ordered Hf0.25Ti0.75Pd3 in P4/mmm by r²SCAN -> hafnium 5d density of states at the Fermi energy per eV per hafnium atom 0.14, titanium 3d density of states at the Fermi energy per eV per titanium atom 1.15, palladium 4d density of states at the Fermi energy per eV per palladium atom 0.061
Na2Te4O9 in P-1 by r²SCAN -> m*_DOS (electrons) 1.4 m₀, effective DOS Nc (T = 300 K) 4.4e+19 cm⁻³, energy separation to the next conduction band 0.28 eV, hole effective mass 3.6 m₀, hole DOS effective mass 5.4 m₀, effective density of states in the valence band at 300 K 3.1e+20 cm⁻³
Ba3Pd2In3 in Cmcm by r²SCAN -> 5p-projected electron count per In site in the occupied bands 2.5, occupied In 5p band centre relative to EF -1.70 eV
Pt2PdGe in Fmmm by r²SCAN -> DOS at EF with SOC 0.13 per eV per atom
RbRa2AtO6 in R-3 by r²SCAN -> me* (∥ ab) 0.66 m₀, me*[001] 0.72 m₀
Na2PbNiF8 in Cmmm by r2SCAN+U -> electron effective mass along the a axis 0.91 m₀, me*[001] 1.3 m₀, conduction-band effective mass along b 1.5 m₀
Y4Nb2Zn3C3 in C2/c by r²SCAN -> enthalpy of formation -0.46 eV atom⁻¹
Y6SbAs3Se2 in C2/m, recoil-free γ-ray resonance absorption by antimony-121 by r2SCAN+rVV10 -> Sb IS vs. InSb 1.59 mm/s, quadrupole coupling eQV_zz at the Sb site -0.75 mm/s, EFG Vzz (Sb) 1.71 ×10²¹ V/m², Sb-site field-gradient asymmetry parameter 0.22
W2SeS3 in P-6m2 by r2SCAN+rVV10 shifted to the HSE06 gap -> no(589 nm) 4.66, refractive index for 589 nm light polarised parallel to the c-axis 3.09
Ni7Pd5 in C2/m by r²SCAN -> stiffness coefficient c44 63.8 GPa, stiffness coefficient c55 32.0 GPa, stiffness coefficient c66 87.6 GPa, stiffness coefficient c15 -5.3 GPa, stiffness coefficient c25 0.3 GPa, stiffness coefficient c35 3.4 GPa
Ra2CeReO6 in Fm-3m by r2SCAN+U -> average volume per atom 15.8 Å³ per atom
ordered NaMg0.5Cd0.5F3 in P21/c by r²SCAN -> mean atoms-in-molecules (AIM) charge on Na 0.91 e, mean atoms-in-molecules (AIM) charge on Mg 1.79 e, mean atoms-in-molecules (AIM) charge on Cd 1.49 e, mean atoms-in-molecules (AIM) charge on F -0.85 e
LiTl2PaTe4 in P2/m by r2SCAN+rVV10 -> electron band mass 5.90 m₀
Cs4WF10 in I4 by r²SCAN -> hole mass parallel to the c-axis 36 m₀
SrLaPSe in R3m by r2SCAN+rVV10 -> hydrostatic pressure coefficient of the energy gap -39.0 meV/GPa, calculated dE_g/d ln V 2.28 eV, calculated direct-gap volume deformation potential aV 2.43 eV, bulk modulus of elasticity 58.5 GPa
CaGa2Al2 in I4/mmm by r²SCAN -> real permittivity ε′ at 633 nm 17, ε2 at 633 nm 26
LaRuRh2Ga4 in R-3m by r²SCAN -> imaginary part of the interband dielectric function at 3 eV 12, imaginary part of the interband dielectric function at 5 eV 8.0
W2Cr3B4 in P21/c by r²SCAN -> plasma energy 2.87 eV, root mean square (RMS) electron velocity on the Fermi surface 2.31 ×10⁵ m/s, ρ0 × λ 14.9 ×10⁻¹⁶ Ω m², plasma frequency along the direction where it is lowest 2.46 eV, maximum plasma frequency 3.26 eV, product of bulk resistivity and mean free path (ρ0λ) along the optimal axis 11.6 ×10⁻¹⁶ Ω m²
LiSiB6 in Cmce by r²SCAN -> mean Li Bader volume 3.2 Å^3, mean Si Bader volume 8.8 Å^3, mean B Bader volume 9.7 Å^3
ZrNiAs in P63/mmc by r²SCAN -> DOS(EF) 0.68 per eV per atom
CaSn2O3 in Pnma by HSE06 -> calculated minimum direct band gap 2.18 eV, calculated fundamental gap including spin–orbit effects 2.10 eV, calculated minimum vertical band gap in the presence of SOC 2.18 eV
PdZrTe2 in P3m1 by r2SCAN+rVV10 -> mean atoms-in-molecules (AIM) charge on Pd -0.75 e, mean atoms-in-molecules (AIM) charge on Zr 1.78 e, mean atoms-in-molecules (AIM) charge on Te -0.52 e
Na2Au2ThTe4 in C2/m by r2SCAN+rVV10 -> conduction-band effective mass along b 0.36 m₀, electron effective mass me* at 18° to [10−1] 0.47 m₀, electron effective mass me* at 18° to [101] 0.87 m₀
Sr2CaTe3 in Immm by r2SCAN+rVV10 shifted to the HSE06 gap -> refractive index n (λ → ∞) 2.36, high-frequency dielectric constant ε∞ 5.57, optical constant n at 589 nm 2.53, birefringence in the long-wavelength limit 0.002, birefringence Δn at 589 nm 0.003, direct absorption onset at α = 1 μm⁻¹ 3.25 eV
Lu2Au2Sn in P42/mnm by r²SCAN -> mean Lu Bader volume 14.8 Å^3, mean Au Bader volume 26.2 Å^3, mean Sn Bader volume 28.1 Å^3
LaHfPd4Al2 in P-6m2 by r²SCAN -> mean atoms-in-molecules (AIM) charge on La 1.53 e, mean atoms-in-molecules (AIM) charge on Hf 1.78 e, mean atoms-in-molecules (AIM) charge on Pd -1.57 e, mean atoms-in-molecules (AIM) charge on Al 1.49 e
C8H5NO4 in Pna21 by r2SCAN+rVV10 shifted to the HSE06 gap -> refractive index along the a axis at 589 nm 1.65, b-axis refractive index at 589 nm 2.04, refractive index for 589 nm light polarised parallel to the c-axis 1.94
SrZrSb in P4/nmm by r2SCAN+rVV10 -> B0 56 GPa
Pd8InP2 in C2/m by r²SCAN -> DOS(EF) 0.33 per eV per atom
C4H6CuO5 in Pmn21 by r2SCAN+rVV10 -> EFG Vzz (Cu) -15.7 ×10²¹ V/m², Cu-site field-gradient asymmetry parameter 0.05, size of the Cu NMR quadrupolar coupling CQ 83.3 MHz, frequency of the uppermost Cu NQR line 41.7 MHz
Ru3AlSi2 in P4/mmm by r²SCAN -> ruthenium 4d density of states at the Fermi energy per eV per ruthenium atom 0.30, aluminum 3p density of states at the Fermi energy per eV per aluminum atom 0.097, silicon 3p density of states at the Fermi energy per eV per silicon atom 0.083
SiTeCl in C2/m by r2SCAN+rVV10 -> calculated minimum direct band gap 2.08 eV, calculated fundamental gap including spin–orbit effects 1.65 eV